DFT results

Ag<sub>2</sub>SiF<sub>8</sub> (space group C2/m)
functional: DFT (r2SCAN)
b-axis hole mass m<sub>h</sub>,b: 1.8 m0
m<sub>h</sub>* along c: 2.4 m0

Y<sub>2</sub>MgPtO<sub>6</sub> (space group R3)
functional: DFT (r2SCAN)
hole effective mass m<sub>h</sub>* in the (001) plane: 2.5 m0
m<sub>h</sub>* along c: 2.3 m0

CdIn<sub>2</sub>SnBr<sub>6</sub> (space group P4mm)
functional: r2SCAN+rVV10
hole effective mass m<sub>h</sub>* in the (001) plane: 0.62 m0
m<sub>h</sub>* along c: 0.21 m0

Sr<sub>3</sub>In<sub>2</sub>O<sub>5</sub>F<sub>2</sub> (space group I4/mmm)
functional: DFT (r2SCAN)
hole effective mass m<sub>h</sub>* in the (001) plane: 0.53 m0

Lu<sub>2</sub>GeBr<sub>2</sub> (space group R-3m)
functional: r2SCAN+rVV10
hole effective mass m<sub>h</sub>* in the (001) plane: 0.62 m0
m<sub>h</sub>* along c: 17 m0

C<sub>10</sub>H<sub>20</sub>I<sub>2</sub>Si<sub>2</sub> (space group P-1)
functional: r2SCAN+rVV10
hole eff. mass (9° from a): 1.2 m0
effective hole mass along a direction 10 degrees from the crystallographic b axis: 4.5 m0

H2BOF3·H2O (space group P21/c)
functional: r2SCAN+rVV10
effective mass of holes in the a direction: 4.1 m0
m<sub>h</sub>* along c: 13 m0

6H-ZnS (space group P6<sub>3</sub>mc)
functional: DFT (r2SCAN)
hole effective mass m<sub>h</sub>* in the (001) plane: 1.0 m0
m<sub>h</sub>* along c: 1.2 m0
observed: ZnS (wurtzite, P63mc): hole mass = 0.49 m_e (in the basal plane, top valence band (Γ9)), hole mass = 1.4 m_e (along c, A valence band)

RbCuThTe<sub>3</sub> (space group Cmcm)
functional: r2SCAN+rVV10
effective mass of holes in the a direction: 0.32 m0
m<sub>h</sub>* along c: 1.4 m0
b-axis hole mass m<sub>h</sub>,b: 6.0 m0

Ba2Fe2OS2F2 (space group I4/mmm)
functional: DFT (r2SCAN)
hole effective mass m<sub>h</sub>* in the (001) plane: 3.9 m0

BaYAgTe3 (space group Cmcm)
functional: r2SCAN+rVV10
effective mass of holes in the a direction: 0.27 m0
m<sub>h</sub>* along c: 0.63 m0
b-axis hole mass m<sub>h</sub>,b: 0.77 m0

Tl<sub>2</sub>PbCeS<sub>4</sub> (space group P2/m)
functional: r2SCAN+rVV10
b-axis hole mass m<sub>h</sub>,b: 0.28 m0
hole effective mass along [101]: 0.47 m0
hole effective mass m<sub>h</sub>* at 3° to the [10−1] axis: 12 m0

Ce<sub>2</sub>NiSiI<sub>2</sub> (space group P3m1)
functional: r2SCAN+rVV10
hole effective mass m<sub>h</sub>* in the (001) plane: 0.84 m0

C<sub>7</sub>H<sub>12</sub>Cl<sub>3</sub>NO<sub>4</sub> (space group P-1)
functional: r2SCAN+rVV10
hole effective mass m<sub>h</sub>* at 24° to the [110] axis: 5.0 m0
hole effective mass m<sub>h</sub>* at 15° to the [1−10] axis: 20 m0

kilchoanite (Ca<sub>3</sub>Si<sub>2</sub>O<sub>7</sub>)
functional: DFT (r2SCAN)
effective mass of holes in the a direction: 5.7 m0
b-axis hole mass m<sub>h</sub>,b: 13 m0
m<sub>h</sub>* along c: 18 m0

Tl<sub>2</sub>ZrI<sub>4</sub>Br<sub>2</sub> (space group C2/m)
functional: r2SCAN+rVV10
b-axis hole mass m<sub>h</sub>,b: 0.52 m0
m<sub>h</sub>* along c: 1.0 m0
effective mass of holes normal to the (100) plane: 8.5 m0

TiV<sub>15</sub>O<sub>24</sub> (space group P1)
functional: r2SCAN+U
effective mass of holes in the a direction: 1.0 m0
hole effective mass m<sub>h</sub>* at 6° from [001]: 41 m0

C<sub>3</sub>H<sub>3</sub>O<sub>2</sub>N<sub>4</sub>I (space group P-1)
functional: r2SCAN+rVV10
hole effective mass m<sub>h</sub>* at 18° to the [10−1] axis: 0.77 m0
hole mass 21° off the (010) normal: 2.8 m0

Sr<sub>8</sub>As<sub>5</sub>H (space group I-4)
functional: r2SCAN+rVV10
hole effective mass m<sub>h</sub>* in the (001) plane: 0.97 m0
m<sub>h</sub>* along c: 1.4 m0

RbHgCl<sub>2</sub>F (space group P2<sub>1</sub>/m)
functional: r2SCAN+rVV10
b-axis hole mass m<sub>h</sub>,b: 2.0 m0
m<sub>h</sub>* along c: 4.2 m0
effective mass of holes normal to the (100) plane: 40 m0

InAl<sub>7</sub>N<sub>8</sub> (space group Cm)
functional: DFT (r2SCAN)
hole eff. mass (3° from a): 1.9 m0
b-axis hole mass m<sub>h</sub>,b: 2.6 m0
effective mass of holes at 3° to the ab-plane normal: 3.2 m0

C2H6SeSCl2 (space group P21)
functional: r2SCAN+rVV10
effective mass of holes in the a direction: 5.1 m0
b-axis hole mass m<sub>h</sub>,b: 6.2 m0
out-of-plane hole effective mass (⊥ ab): 10 m0

MnGa<sub>2</sub>Se<sub>2</sub>S<sub>2</sub> (space group P1)
functional: DFT (r2SCAN)
hole effective mass m<sub>h</sub>* at 17° from [001]: 1.1 m0
hole eff. mass (8° from a): 1.6 m0
hole mass 2° off the (010) normal: 20 m0

C<sub>17</sub>H<sub>12</sub>N<sub>2</sub>O<sub>4</sub> (space group P-1)
functional: r2SCAN+rVV10
effective hole mass along a direction 8 degrees from the crystallographic b axis: 7.4 m0
hole effective mass m<sub>h</sub>* at 20° from the (100) normal: 20 m0

LiS<sub>2</sub> (space group P2<sub>1</sub>/c)
functional: DFT (r2SCAN)
hole effective mass m<sub>h</sub>* at 4° to the [10−1] axis: 1.0 m0
b-axis hole mass m<sub>h</sub>,b: 1.2 m0
hole effective mass m<sub>h</sub>* at 19° to the [101] axis: 4.2 m0

SrCmAtO<sub>6</sub> (space group P-31c)
functional: DFT (r2SCAN)
hole effective mass m<sub>h</sub>* in the (001) plane: 8.4 m0

Zr<sub>2</sub>NiRuSb<sub>2</sub> (space group I-42d)
functional: DFT (r2SCAN)
hole effective mass m<sub>h</sub>* in the (001) plane: 0.77 m0
m<sub>h</sub>* along c: 0.73 m0

AgCd<sub>2</sub>IO<sub>6</sub> (space group R3)
functional: DFT (r2SCAN)
hole effective mass m<sub>h</sub>* in the (001) plane: 4.7 m0
m<sub>h</sub>* along c: 3.6 m0

Na<sub>2</sub>Mn<sub>2</sub>Se<sub>3</sub> (space group C2/c)
functional: DFT (r2SCAN)
effective mass of holes at 7° to the ab-plane normal: 1.6 m0
hole eff. mass (7° from a): 3.7 m0
b-axis hole mass m<sub>h</sub>,b: 9.3 m0

MgScInS<sub>4</sub> (space group Imma)
functional: DFT (r2SCAN)
effective mass of holes in the a direction: 0.94 m0
m<sub>h</sub>* along c: 1.1 m0
b-axis hole mass m<sub>h</sub>,b: 1.1 m0

K<sub>2</sub>ZnSnBr<sub>6</sub> (space group R3)
functional: r2SCAN+rVV10
hole effective mass m<sub>h</sub>* in the (001) plane: 5.8 m0
m<sub>h</sub>* along c: 1.4 m0

Rb<sub>2</sub>CeS<sub>2</sub>Cl<sub>2</sub> (space group I4/mmm)
functional: r2SCAN+rVV10
hole effective mass m<sub>h</sub>* in the (001) plane: 0.47 m0